Simulation summary

aqueous-phase hydrolysis of the Si-O linkage by H3O⁺ in the Si(OSiH3)(OH)F-OSiH3 cluster representing SiO2, 3 further explicit waters, etchant at 1 mol/L, associative path by PBE0-D3(BJ)/SMD//B3LYP-D4 (remark: this method missed its lab check; probably too high, as the hydronium must stay beside the bond) => Gibbs energy barrier at 25 °C (largest rise from the reactants or any minimum reached first) 81.1 kJ/mol, log10 of the Eyring rate per bond in s⁻¹ (25 °C, 1 mol/L of etchant) -1.4
adlayer of cod on Si-terminated IrSi(011) (axes b < a < c), 1.57 nm² cell, cod: 1,5-cyclooctadiene by rev-vdW-DF2 => work function (2.5 per nm²) 4.17 eV, mean Bader charge per adsorbate (2.5 per nm²) -1.27 e, work function (3.2 per nm²) 4.33 eV, mean Bader charge per adsorbate (3.2 per nm²) -0.77 e, work function (3.8 per nm²) 4.30 eV, mean Bader charge per adsorbate (3.8 per nm²) -0.83 e
4H-SiC (space group P63mc), interstitial Ru, 4H polytype, charge +2 by r²SCAN => Bader charge of Si (mean over 3 atoms 2.2 Å from the defect's centre) 2.67 e, Bader charge of C (mean over 3 atoms 2.2 Å from the defect's centre, the lower in value of 2 sorts there) -2.55 e, Bader charge of C (mean over 3 atoms 2.2 Å from the defect's centre, the higher in value of 2 sorts there) -2.45 e, Bader charge of Si (mean over 3 atoms 2.6 Å from the defect's centre) 2.73 e, Bader charge of Si (mean over 3 atoms 3.6 Å from the defect's centre) 2.73 e
Si–Si bond breaking by HCl attack on SiH2(SiH3)-SiH3 in water (cluster model for Si), 3 further explicit waters, etchant at 1 mol/L, its parts already together, direct path with no adduct by ωB97M-V/SMD//B3LYP-D4 (remark: this method missed its lab check; the change with temperature is unreliable) => Gibbs energy barrier at 80 °C (largest rise from the reactants or any minimum reached first) 133.2 kJ/mol, log10 of the Eyring rate per bond in s⁻¹ (80 °C, 1 mol/L of preassociated etchant) -6.8
Au3Li (space group Pm-3m) by r2SCAN + Boltzmann transport with electron-phonon scattering (remark: this method missed its lab check on Hall coefficients for a constant mean free path) => ordinary weak-field Hall coefficient at 295 K (negative if electron-like) 0.831 ×10⁻¹⁰ m³/C, phonon-limited Hall mobility at 295 K 10 cm²/(V s)
diamond cubic Si (space group Fd-3m), Pd on Si's site, charge -1, spin 1/2, about C1 symmetry, nucleus: Si with 4 Si at 2.35 to 2.36 Å, 5.97 Å from the atom with the most spin by r2SCAN on HSE06 geometries (remark: not the lowest state that a search found; the ground state is unsure; the isotropic part lacks core polarization) => isotropic ²⁹Si hyperfine coupling a -38.1 MHz, axial ²⁹Si hyperfine coupling b (A∥ = a + 2b) -4.29 MHz
breaking of the Si-N bond by F⁻(aq) in silicon nitride modeled as the cluster Si(OH)3-NHSiH3, 1 further explicit water, etchant at 1 mol/L, associative path by ωB97M-V/SMD//B3LYP-D4 (remark: this method missed its lab check; in ωB97M-V/SMD it lies below a neighboring minimum, so is no barrier from that side; with so few waters the separated reactants lie too high, so the etchant seems too reactive) => Gibbs energy of the second transition state relative to the separated reactants (H transfer, 25 °C) 32.2 kJ/mol, Gibbs energy of the third transition state relative to the separated reactants (Si-N breaks and H transfer, 25 °C) 28.7 kJ/mol
β-N4Si3, interstitial Ca atom, in the lowest form on its migration path by HSE (remark: not checked against measurements) => lowest principal value of the elastic dipole (positive if it expands the crystal) (charge +2, Fermi level at the valence band top) -2.9 eV, middle principal value of the elastic dipole (positive if it expands the crystal) (charge +2, Fermi level at the valence band top) 11.8 eV, highest principal value of the elastic dipole (positive if it expands the crystal) (charge +2, Fermi level at the valence band top) 11.8 eV
the gas-phase dissociative electron attachment e⁻ + GeH3(OH) → GeH3⁻ + OH by B2GP-PLYP-D3(BJ)//ωB97X-D3(BJ) (remark: not checked against measurements) => thermochemical threshold energy at 0 K 2.72 eV
the gas-phase dissociative ionization e⁻ + RuCl2(CO)4 → RuCl(CO)4⁺ + Cl + 2 e⁻ by r2SCAN-D4//ωB97X-D3(BJ) (remark: not checked against measurements) => thermochemical threshold energy at 0 K 10.81 eV
gas-phase ion-pair formation e⁻ + AlCl2(NMe2) → AlCl(NMe2)⁺ + Cl⁻ + e⁻ by PBE0-D3(BJ)//ωB97X-D3(BJ) (remark: not checked against measurements) => thermochemical threshold energy at 0 K 8.64 eV
amorphous InGaO_x (In/Ga = 2/1), O atom (bonded to 3 In and 1 Ga; 2.72 Å from the defect) at an O vacancy holding two H (charge 0; as two H on metals; the missing O was bonded to 4 In; nearest metals In at 2.1 Å, In at 2.2 Å, In at 2.6 Å, In at 2.6 Å and In at 3.5 Å) by LAK on r2SCAN geometries (remark: such values missed their lab check; a learned potential made the glass) => quadrupole coupling C_Q of ¹⁷O -1.94 MHz
bixbyite In2O3 (space group Ia-3), Al substitutional on In, on the In site with 6 O neighbours at a mean 2.19 Å, net spin 1 μB at charge +1 and 0 μB at charge 0, in a metastable form at charge 0 by DD-r2SCAN (remark: from an extrapolated curve; such values missed their lab check) => relaxation energy (charge +1, from the geometry of charge 0) 1.11 eV, Huang Rhys factor (charge +1, from the geometry of charge 0) 32
the gas-phase reaction Sn(NCO)4 → Sn(NCO)3 + NCO by CCSD(T)//PBE0-D3(BJ) (remark: not checked against measurements) => bond dissociation enthalpy at 298 K 354.4 kJ/mol
the reaction MoH2Cp2* + O* → MoH2(cyclo[CCHCHCHCH])(Cp)* + OH* on Mo(110) precovered with 11.4 O per nm², 1.75 nm² cell by r2SCAN+rVV10//rev-vdW-DF2 (remark: the same calculation in rev-vdW-DF2 missed its lab check on clean surfaces' barriers; the layer has a lower arrangement that the search missed; the layer rearranges into a higher form than its reference, and a lower one may exist; it binds differently on the clean surface; the clean surface's cell may differ in width) => energy of the transition state less that on the clean surface, both relative to the gas 3.30 eV
PSG with a 1:8 P:Si atomic ratio (modeled as Si32P4O74), one Ar atom, at one cell's lowest site, centred 2.88 Å from the nearest atom of the undisturbed glass, closest contact Ar to O 2.95 Å by r2SCAN on r2SCAN+rVV10 geometries (remark: not checked against measurements; the glass is a bond-switching model) => solution energy (from the free gas, negative if bound) 0.12 eV
amorphous SiO2 with 4.1 OH per nm², reaction O-H* + O-Si(nPr)Cl2* → (O)2Si(nPr)Cl* + HCl (later ligand exchange; following O-H* + Si(nPr)Cl3 → O-Si(nPr)Cl2* + HCl; the grafted Si is bonded to one O of the surface), 1.45 nm² cell by ωB97M-V//r2SCAN+rVV10 with a CCSD(T) cluster correction (remark: r2SCAN+rVV10 missed its lab check on barriers; a higher saddle may lie on the way; one patch of a glass that a learned potential made) => activation barrier 1.53 eV, reverse barrier (from the adsorbed products) 1.31 eV
rutile GeO2 (space group P42/mnm), vacancy of Ge, charge -3, spin 1/2, about C1 symmetry by DD-PBE0 on HSE06 geometries => net spin on all the Ge atoms -0.02 electrons, net spin on all the O atoms 1.02 electrons
rearranged form of amorphous HfO2 with F, 1.20 nm² cell by HSE06//r2SCAN+rVV10 (remark: one patch of a glass that a learned potential made) => highest occupied level of the slab's upper half (relative to vacuum) -9.11 eV, lowest unoccupied level of the slab's upper half (relative to vacuum) -2.83 eV
amorphous In-Ga-Zn oxide (In:Ga:Zn = 3:1:2), O atom (neighbours Zn at 1.88 Å (which has 4 O), Zn at 1.91 Å (4 O), In at 2.14 Å (6 O)), defect-free, quenched sample 2, 1 eV broadening, energy scale calibrated to ZnO's measured peak by r2SCAN with a full core hole (remark: such values missed their lab check; a learned potential made the glass) => onset of the O K-edge absorption (where the cross-section reaches 0.25 Mb) 531.54 eV, centroid of the O K-edge absorption (over 528 to 548 eV) 538.49 eV, peak energy of the O K-edge absorption (1st of 3 peaks) 534.1 eV, peak energy of the O K-edge absorption (2nd of 3 peaks) 540.3 eV, peak energy of the O K-edge absorption (3rd of 3 peaks) 546.2 eV
As in place of one N atom in the top plane of the N-terminated ε-TaN(10-11) surface, As relaxes off the site by BEEF-vdW on rescaled rev-vdW-DF2 geometries (remark: the same calculation in rev-vdW-DF2 missed its lab check on pure metals; metastable, as the impurity lies lower away from the site) => substitution energy (As taken from gaseous AsH3 minus 3/2 H2, N returned to gaseous NH3 minus 3/2 H2) -0.50 eV, segregation energy (from the like site 4.8 Å deep, negative if this site is favored) -4.97 eV
uncovered Mo(110) vs. NH2/NH-terminated amorphous Si3N4 (4.3 and 4.3 per nm² respectively), initial uptake of bis(tert-butylimido)bis(dimethylamido)molybdenum after the inhibitor pyridine (100 Pa; a layer with a one-molecule gap in each cell wherever it stays), precursor at 10 Pa by transition-state theory on optB88-vdW//r2SCAN+rVV10 (no better than guessing on published processes) (remark: r2SCAN+rVV10 missed its lab check on sticking probabilities; first steps on ideal surfaces, not a film's selectivity; one patch of a glass that a learned potential made; the limits are for a further step that takes 1 s or no time; the slab has a lower form; this approach missed its lab check on selectivity; uptake on Mo(110) is rough) => lower limit of log10 of the uptake rate on Mo(110) over that on Si3N4 (150 °C) -21.8, lower limit of log10 of the uptake rate on Mo(110) over that on Si3N4 (250 °C) -17.9, lower limit of log10 of the uptake rate on Mo(110) over that on Si3N4 (350 °C) -16.4, upper limit of log10 of the uptake rate on Mo(110) over that on Si3N4 (150 °C) -20.6, upper limit of log10 of the uptake rate on Mo(110) over that on Si3N4 (250 °C) -16.8, upper limit of log10 of the uptake rate on Mo(110) over that on Si3N4 (350 °C) -14.2
InGaZnO4 (space group P2/m), Si on Ga's site next to a vacancy of O, with its cations ordered, on the O site with 1 Ga + 3 In neighbours at a mean 2.15 Å, net spin 1 μB at charge +2 and 0 μB at charge +1, in a metastable form at charge +1 by HISS (remark: one charge is never the lowest (negative U); the pair isn't bound at some charges; such values missed their lab check) => emission width at 0 K (hole capture at charge +1) 0.47 eV
initially bare InP(110) surface at HF coverage of 4.1 nm⁻², 1.47 nm² cell by r2SCAN+rVV10 (remark: a rebuilt layer, which a real surface needn't reach) => mean Bader charge before the modification (surface In bonded to 1 F of the added atoms) 0.87 e, mean Bader charge after the modification (surface In bonded to 1 F of the added atoms) 1.19 e, mean length of the intact back bonds to P before the modification (surface In bonded to 1 F of the added atoms) 2.512 Å, mean length of the intact back bonds to P after the modification (surface In bonded to 1 F of the added atoms) 2.551 Å